Simulation summary

- aqueous [Co(H3SiO4)(H2O)5]²⁺, octahedral, singlet, ligand bound by 1 O, protonated at O ×3; ligand, in any protonation state: silicate: ωB97M-V/SMD//B3LYP-D4 with no outer waters intrinsic atomic orbital charge on Co 1.51 e, intrinsic atomic orbital charge on the H3SiO4 ligand -0.48 e, mean intrinsic atomic orbital charge per water ligand 0.19 e, intrinsic atomic orbital charge on the most positive H 0.453 e